Computed values

We ran r2SCAN on the (010) surface of Ti2SiGe (C2/m) (9.1 Å film) and found that its N(E) within ~0.2 eV of E$_F$ is 0.817 states/eV per atom.
We ran rSCAN on the (110) face of HfTaNbC$_3$ (I4mm) (6.8 Å slab) and found that its N(E) within ~0.2 eV of E$_F$ is 0.219 states/eV per atom.
When the (110) face of B2 RuTi (Pm-3m) (12.9 Å slab) is calculated with PBEsol, the N(E) within ~0.2 eV of E$_F$ is 0.623 states/eV per atom.
We ran PBEsol on the (110) surface of CoNiGeSi (Pmm2) (8.9 Å film) and found that its N(E) within ~0.2 eV of E$_F$ is 0.617 states/eV per atom.
We ran LDA on a sheet of TiSn2SSe5 (Cm) (2 layers) and found that its N(E) within ~0.2 eV of E$_F$ is 0.261 states/eV per atom.
When the (10-10) face of PtZnSn$_2$ (P-3m1) (15.2 Å slab) is calculated with PBE, the N(E) within ~0.2 eV of E$_F$ is 0.424 states/eV per atom.
We ran PBEsol on the (001) face of titanium(IV) telluride (Fd-3m) (8.1 Å slab) (remark: doubtful) and found that its N(E) within ~0.2 eV of E$_F$ is 0.337 states/eV per atom.
When the (10-10) face of ZrTi$_2$C$_3$ (P-3m1) (11.0 Å slab) is calculated with RPBE, the N(E) within ~0.2 eV of E$_F$ is 0.493 states/eV per atom.
We ran r2SCAN on the (100) face of Co$_2$AgCu$_4$ (C2/m) (15.8 Å slab) and found that its N(E) within ~0.2 eV of E$_F$ is 0.546 states/eV per atom, its spin polarization near E$_F$ is -49.15 % and its largest local magnetic moment (spin contribution) is 2.006 Bohr magnetons.
When the (100) surface of Zr2Zn (I4/mmm) (6.6 Å film) is calculated with PBE, the N(E) within ~0.2 eV of E$_F$ is 1.487 states/eV per atom.
We ran r2SCAN on the (001) face of lacunar spinel V$_4$GaS$_8$ (F-43m) (14.6 Å slab) and found that its N(E) within ~0.2 eV of E$_F$ is 0.230 states/eV per atom, its spin polarization near E$_F$ is -56.03 % and its largest local magnetic moment (spin contribution) is 1.569 Bohr magnetons.
We ran rev-vdW-DF2 on the (100) face of Mn$_2$InB$_2$ (Cmmm) (8.6 Å slab) (remark: doubtful) and found that its N(E) within ~0.2 eV of E$_F$ is 1.009 states/eV per atom.
When an isolated sheet of PbO-type iron monotelluride (N = 2 layers) is calculated with PBE+D3(BJ), the N(E) within ~0.2 eV of E$_F$ is 0.599 states/eV per atom, the spin polarization near E$_F$ is 13.24 % and the largest local magnetic moment (spin contribution) is 2.058 Bohr magnetons.
We ran r²SCAN+rVV10 on PtNiAl$_2$ (P2$_1$) (remark: doubtful) and found that its N(E) within ~0.2 eV of E$_F$ is 0.205 states/eV per atom.
When the (100) face of Cr$_3$GeN (P-42$_1$m) (10.6 Å slab) is calculated with PBEsol (remark: doubtful: the average over energy may be far from the value at the Fermi level itself, and can even change the other way), the N(E) within ~0.2 eV of E$_F$ is 0.996 states/eV per atom.
When Na2MnN2 (P-3m1) is calculated with LDA, the N(E) within ~0.2 eV of E$_F$ is 0.410 states/eV per atom, the spin polarization near E$_F$ is 50.51 % and the largest local magnetic moment (spin contribution) is 2.530 Bohr magnetons.
When AuCuSn8 (C222) is calculated with LDA, the N(E) within ~0.2 eV of E$_F$ is 0.449 states/eV per atom.
We ran optB88-vdW on the (010) face of W$_5$Mo (Cmmm) (4.5 Å slab) and found that its N(E) within ~0.2 eV of E$_F$ is 1.018 states/eV per atom.
When the (110) face of Ti$_2$ZnSi (Pmmm) (6.7 Å slab) is calculated with PBE, the N(E) within ~0.2 eV of E$_F$ is 1.174 states/eV per atom.
We ran PBEsol on the (110) surface of L10 NiFe (P4/mmm) (3.5 Å film) and found that its N(E) within ~0.2 eV of E$_F$ is 1.039 states/eV per atom and its largest local magnetic moment (spin contribution) is 2.814 Bohr magnetons.
When the (0001) face of hexagonal vanadium disilicide (6.3 Å slab) is calculated with RPBE, the N(E) within ~0.2 eV of E$_F$ is 0.598 states/eV per atom, the spin polarization near E$_F$ is -5.34 % and the largest local magnetic moment (spin contribution) is 1.151 Bohr magnetons.
When the (10-10) face of MgPdO$_2$ (R-3m) (5.3 Å slab) is calculated with r2SCAN, the N(E) within ~0.2 eV of E$_F$ is 0.837 states/eV per atom.
We ran r²SCAN+D3(BJ)-ATM on MoReS4 (Pm) and found that its N(E) within ~0.2 eV of E$_F$ is 0.497 states/eV per atom.
We ran r2SCAN on the (100) surface of Cu3Al (Pmmn) (6.3 Å film) and found that its N(E) within ~0.2 eV of E$_F$ is 0.408 states/eV per atom.